## SiH2Br2 on Mo(111)
detailed balance with unit sticking on optB88-vdW//rev-vdW-DF2 results
remark: the same calculation in rev-vdW-DF2 missed its lab check on binding energies; some starts fell apart, so it may be short-lived
log10 k_des (s⁻¹) at 200 °C: 6.6
log10 k_des (s⁻¹) at 300 °C: 8.2
log10 k_des (s⁻¹) at 400 °C: 9.3

## zinc-blende Ge0.5Si0.5 [F-43m, No. 216], O_Ge defect, ordered structural model, 1×10²⁰ neutral defects per cm³, oxygen displaced from the lattice site on relaxation, like an interstitial with an adjacent vacancy
r2SCAN + T-matrix and Boltzmann transport results
remark: this method missed its lab check; the real, disordered material conducts heat much less well
lattice thermal conductivity κL at 300 K for a boundary mean free path of 20 nm: 6.67 W/(m K)
lattice thermal conductivity κL at 300 K for a boundary mean free path of 100 nm: 11.6 W/(m K)
lattice thermal conductivity κL at 300 K for a boundary mean free path of 1000 nm: 17.7 W/(m K)

## wurtzite zinc(II) oxide, Na_Zn–Ga_Zn center, charge 0, atom: Na with 4 O at 2.16 to 2.21 Å, part of the defect
HSE06 ΔSCF on r2SCAN geometries results
remark: such values missed their lab check, which had only other elements
Na 1s core-level binding energy shift relative to substitutional Na on the Zn site in charge state -1: 0.54 eV

## reaction Ru(EtCp)2* → Ru(EtCp)* + (EtCp)* on Ru(10-15) precovered with 1.2 (EtCp) per nm², surface cell area 1.69 nm²
harmonic transition-state theory on optB88-vdW//rev-vdW-DF2 results
remark: the same calculation in rev-vdW-DF2 missed its lab check on clean surfaces' barriers; may be too fast, as any rise to the separated fragments isn't counted
log10 of the unblocked reaction probability per gas-surface encounter at 300 °C (no blocking by the layer): 0.0

## H atom adsorbed on Rh(111) at a H precoverage of 12.7 nm⁻², surface cell area 1.57 nm²
rev-vdW-DF2 results
smallest bond length between H of the adsorbate and Rh of the surface: 1.83 angstrom

## gaseous MgClBr, name: bromochloromagnesium
B2GP-PLYP-D3(BJ)//ωB97X-D3(BJ) results
remark: not checked against measurements
adiabatic ionisation energy: 10.69 eV
EA_vert: 0.49 eV
EA_ad: 1.10 eV
anion vertical detachment energy: 1.87 eV

## melt-quenched amorphous InGaZnO4 (quench rate 270 K/ps), O atom (neighbours In at 2.10 Å (which has 4 O), In at 2.15 Å (5 O), In at 2.18 Å (5 O), Zn at 2.38 Å (5 O); 2.52 Å from the defect) at interstitial H (charge 0; as H on metal; nearest metals Zn at 1.8 Å, In at 2.1 Å, In at 2.7 Å, Ga at 3.2 Å and In at 3.5 Å)
DFT (r2SCAN) results
remark: a learned potential made the glass; the structure isn't a minimum in HSE06; this form is never the stable one in HSE06
integrated s spin density within the atom's PAW sphere: 0.003 electrons
p-electron spin moment of the atom within its PAW sphere: 0.117 electrons

## a free-standing (100) film of 6 cation layers cut from monoclinic (P21/c) Hf0.5Zr0.5O2, Hf and Zr in alternate planes, with 4 H2O taken up on each face per 27 Å² cell
r2SCAN on r2SCAN+rVV10 geometries results
remark: the same calculation in r2SCAN+rVV10 missed its lab check
surface energy σ (mean of both faces, relative to the crystal and free H2O at 0 K): -0.87 J/m^2
total-energy change on adsorption per H2O added to the pristine slab (negative if stabilizing): -1.158 eV

## α′-Ag3In [Pm-3m]
DFT (r2SCAN) results
remark: not checked against measurements
squared Drude plasma energy: 73.8 eV²

## a-SiO2 (4.1 OH/nm²), C atom (in CH3O3S; bonded to 3 H and S) of the adsorbed product of the step OH* + MeSO3H → O3SMe* + H2O, surface coverage 0.69 nm⁻²
r2SCAN+rVV10 results
remark: one small patch, and a learned potential made the glass; the surface is metastable, as it has a lower form; the product may have lower forms
d(C–H): 1.09 angstrom
d(C–S): 1.76 angstrom
vertical offset Δz from the highest non-H atom of the pre-adsorption surface: 1.5 angstrom

## tetragonal Al4Ca [I4/mmm, No. 139], off-stoichiometric, +0.2 at.% Al
r2SCAN + transition-state theory with r2SCAN vibrations results
remark: this method missed its lab check on diffusion in compounds; a lower path may exist
Arrhenius activation energy of the c-axis mass-transport diffusion coefficient of Ca (not the tracer coefficient) at 300 °C: 5.65 eV
log₁₀ of the c-axis Ca diffusivity for net mass transport (not the tracer diffusivity) in cm²/s at 100 °C: -70.7
log₁₀ of the c-axis Ca diffusivity for net mass transport (not the tracer diffusivity) in cm²/s at 300 °C: -44.5
log₁₀ of the c-axis Ca diffusivity for net mass transport (not the tracer diffusivity) in cm²/s at 400 °C: -37.0
pre-exponential factor of the net-transport (non-tracer) diffusion coefficient of Ca along the c axis: 200000 cm²/s
ΔV* for Ca diffusion ∥ c (net transport, not tracer): 1.58 atomic volumes

## amorphous HfO2 with 6.7 OH per nm², HfCl4 adsorbed on a full inhibitor layer of HCOOH (bound by HCOOH + OH* → CHO2* + H2O; 6.7 per nm²), less one molecule per cell,, 1.19 nm² cell
HSE06-D3(BJ)//r2SCAN+rVV10 results
remark: not checked against measurements; one patch of a glass that a learned potential made
molecular ΔE_ads (negative for binding): -1.38 eV

## pristine (0001) facet of α-phase Al2O3, surface Al atom (bonded to 3 O, and to Cl of the adsorbate; 0.5 Å above the adsorbate-free surface's top heavy atom) beside intact adsorbed BCl3, surface coverage 0.73 nm⁻²
r2SCAN+rVV10 results
remark: at best metastable, as a reacted form is lower; a bond of the surface opens
smallest bond length d(Al–O): 1.69 angstrom
d_max(Al–O): 1.83 angstrom
aluminum–chlorine bond distance to the adsorbate: 2.32 angstrom

## CH2C(CH)O on Cu(111)
rev-vdW-DF2 results
Bader charge on the adsorbate (net): -1.03 e
ΔΦ upon adsorption (1 adsorbate per 0.9 nm²): -0.18 eV
highest harmonic wavenumber of the adsorbate: 3068 1/cm

## MnOF2 → MnOF + F (gas phase)
ωB97M-V//ωB97X-D3(BJ) results
remark: not checked against measurements; spin-contaminated
bond strength (BDE, 0 K): 4.00 eV

## TiN [Fm-3m], dissolved Zn, rich limits set by the pure elements or spontaneous vacancies, ignoring other compounds
optB86b-vdW on r2SCAN geometries results
remark: not checked against measurements
equilibrium interstitial diffusion activation energy Q in the Ti-rich limit, measured from its lowest-energy site: 7.19 eV
equilibrium interstitial diffusion activation energy Q in the N-rich limit, measured from its lowest-energy site: 9.70 eV

## elementary step SiCl2* → SiCl* + Cl* over the silicon-terminated (021) facet of C49-phase TiSi2 (axis convention a < c < b)
rev-vdW-DF2 results
remark: this method missed its lab check
activation energy (Ea) relative to the adsorbed reactant state: 0.40 eV
transition-state energy referenced to the vapour-phase reactant: -1.73 eV

## Bi on W's site in free-standing monolayer 2H-WSe2
dielectric-dependent range-separated hybrid r2SCAN results
remark: such values missed their lab check
transition level ε(1+/0) measured from the VBM: 0.43 eV
transition level ε(1+/0) measured down from the CBM: 2.15 eV
Fermi-level position of the +1/0 charge-state transition, with the vacuum level as zero: -5.34 eV
transition level ε(0/1-) measured from the VBM: 1.32 eV
transition level ε(0/1-) measured down from the CBM: 1.26 eV
Fermi-level position of the 0/-1 charge-state transition, with the vacuum level as zero: -4.45 eV

## a-Si3N4 with an areal density of 4.3 per nm² for NH2 and 4.3 per nm² for NH, reaction N-H* + Hf(MeCp)2Me(OMe) → N-Hf(MeCp)2(OMe)* + CH4 (Hf(MeCp)2Me(OMe) = methoxo(methyl)bis(methylcyclopentadienyl)hafnium) at a full inhibitor layer of acetylacetone (enol) (bound by Hacac + NH2* → C5H7O2* + NH3; 3.4 per nm²), 1.16 nm² supercell
r2SCAN+rVV10 results
remark: not checked against measurements; from a constrained structure, not a true saddle; its edge-sharing tetrahedra may be unusually reactive; one patch of a glass that a learned potential made; the slab has a lower form
transition-state energy referenced to the reactants at infinite separation: 7.01 eV
ΔE‡ (from the adsorbed state): 7.82 eV
inhibitor-induced shift in transition-state energy (inhibited minus uninhibited surface, each at its best site): 6.99 eV

## aqueous conversion of [Ta(C4H2O4)(OH)3(H2O)] (octahedral, singlet, ligand bound by 2 carboxyl O) to [Ta(C4H3O4)(OH)4(H2O)] (octahedral, singlet, ligand bound by 1 carboxyl O, protonated at carboxyl O), balanced by liquid water; ligand, in any protonation state: maleate
PBE0-D3(BJ)/SMD//B3LYP-D4 with no outer waters results
remark: not checked against measurements
standard Gibbs free energy change at 25 °C: -1.0 kJ mol⁻¹

## cubic aluminum arsenide [F-43m, No. 216], (110) antiphase boundary, with in-plane displacement from the ideal configuration, p-type, carrier density 2×10²⁰ cm⁻³
DFT (r2SCAN) results
dilatation normal to the fault plane: 0.082 angstrom

## gaseous Si(allyl)Cl2, name: (allyl)dichlorosilicon
ωB97M-V//ωB97X-D3(BJ) results
remark: not checked against measurements
adiabatic electron affinity (AEA) for forming the rearranged anion: 2.47 eV

## gaseous SnCl3(OPh)⁺, doublet, cation of: trichloro(phenoxo)tin
ωB97X-D3(BJ) results
shortest central atom–ligand distance d(Sn–Cl): 2.239 angstrom
maximum centre-to-ligand Sn–Cl distance: 2.254 angstrom
Sn–O interatomic distance: 2.043 angstrom
minimum Cl-Sn-Cl angle: 113 degrees
largest angle subtended at Sn by two Cl atoms: 117 degrees
smallest ∠(Cl–Sn–O): 101 degrees

## polar orthorhombic (Pca21) HfO2 with Sc on 6.25% of the cation sites and Ta on 6.25% of the cation sites, stress-free, one quasi-random Hf28Sc2Ta2O64 cell, lowest unconstrained path found for polarization reversal in 32 formula units
r2SCAN+rVV10 results
remark: not checked against measurements
polarization switching barrier: 56.5 meV per formula unit

## a single Ru adatom on Ta(110) with Cu in a quarter of its top layer
transition-state theory on RPBE with r2SCAN+rVV10's prefactor results
remark: not checked against measurements; the added element's arrangement is assumed; the prefactor is assumed, and may be tenfold off
adatom-surface atom exchange rate per path at 25 °C: 0.99 s⁻¹
adatom-surface atom exchange rate per path at 100 °C: 330 s⁻¹
adatom-surface atom exchange rate per path at 250 °C: 240000 s⁻¹
adatom-surface atom exchange rate per path at 400 °C: 9.4e+06 s⁻¹

## Zr(NMe2)4 adsorbed on bare rutile TiO2(110), non-dissociative adsorption, θ = 0.87 nm⁻²
r2SCAN+rVV10 results
remark: partly dissociated, with a bond stretched by over 18%; the gap nearly closes, so it's sensitive to the cell and method; at best metastable, as a reacted form is lower in r2SCAN+rVV10
Bader charge on the adsorbate (net, positive for electron loss): 0.43 e
change in vacuum level on adsorption: -1.03 eV

## gaseous AlH2Et, name: ethyldihydridoaluminium
B2GP-PLYP-D3(BJ)//ωB97X-D3(BJ) results
ionization energy without geometry relaxation: 9.83 eV
adiabatic ionisation energy: 8.85 eV

## MoS2 (2H polytype, P63/mmc) containing 3.7×10²⁰ V atoms per cm³ on 2% of its Mo lattice sites, neutral dopants periodically arranged in the layered bulk, cell fixed to the undoped r2SCAN+rVV10 one, spin-orbit interaction omitted
r2SCAN on r2SCAN+rVV10 geometries results
remark: the same calculation in HSE06 missed its lab check
calculated host band gap change from the same number of free holes alone (jellium countercharge, no dopant atoms): 0.004 eV
optical mass m_opt with the acceptors replaced by host atoms and jellium at the same hole count: 0.787 m0
unscreened plasma energy of the pristine host with as many holes and a uniform compensating background charge: 0.804 eV

## amorphous WO3 with 4.1 OH/nm² (model of the native oxide on W), bis(ethylcyclopentadienyl)ruthenium adsorbed on a full inhibitor layer of (dimethylamino)trimethylsilane (bound by SiMe3(NMe2) + H* → SiC3H9* + C2H7N; 2.7 per nm²), less one molecule per cell,, 1.46 nm² supercell
r2SCAN+rVV10 results
remark: one patch of a glass that a learned potential made
minimum molecule–inhibitor H–H distance: 2.16 angstrom
height of the precursor Ru atom above the topmost heavy atom of the undisturbed layer: 1.6 angstrom
net charge of the adsorbed molecule by Bader charge analysis: 0.02 e

## amorphous indium gallium zinc oxide with an atomic ratio of In:Ga:Zn = 1:3:2, O atom (bonded to 2 Ga and 1 Zn at 1.86 to 1.99 Å), pristine, quenched model 3
DFT (r2SCAN) results
remark: such values missed their lab check; a learned potential made the glass
NQCC C_Q for ¹⁷O: 4.38 MHz
EFG asymmetry parameter η: 0.23

## reaction of [Cd(H2O)7]²⁺ with C6H4N3⁻ in water to give [Cd(C6H4N3)(H2O)5]⁺ and 2 H2O, ligand, in any protonation state: benzotriazole
ωB97M-V/SMD//B3LYP-D4 with 12 explicit outer waters results
remark: this method missed its lab check; the method's mean absolute error on like measurements is 1.8 log units
log10 of the complex formation constant at 25 °C: 4.1
ΔG° of reaction at 25 °C: -23.4 kJ mol⁻¹

## tetragonal (P42/nmc) Hf0.5Zr0.5O2 with Cr on 6.25% of the cation sites and compensating vacancies on 1.56% of the O sites, stress-free, one quasi-random Hf15Zr15Cr2O63 cell
r2SCAN+rVV10 results
remark: not checked against measurements; the tetragonal cell is distorted, and is tetragonal only on average
pseudocubic short-axis length: 5.063 angstrom
intermediate pseudocubic lattice constant: 5.080 angstrom
largest pseudocubic lattice parameter: 5.192 angstrom